a regular Si-Si bond with added 2 Cl near the interface of SiO2 on Si(001) (model 2), 1.9 Å into the Si from interface 1 by hybrid DFT (HSE06) (remark: one site in one model; the defect moves or rebonds away from this site; its rebonding leaves an atom further out short of a bond) -> net spin magnetic moment in charge state +1 1 μ_B, Hirshfeld spin moment of the Si atom carrying the most spin, charge state +1 0.38 μ_B
La on Hf's site near the interface of monoclinic HfO2(001) on amorphous SiO2, 0.9 Å into the monoclinic HfO2 from interface 2, at a site bonded to 7 O by hybrid DFT (HSE06) (remark: one site in one model) -> net spin magnetic moment in charge state -1 0.00 μ_B, minimum bond length at the La atom (La–O bond), charge state -1 2.172 Å, IAO charge of the La atom, charge state -1 1.16 e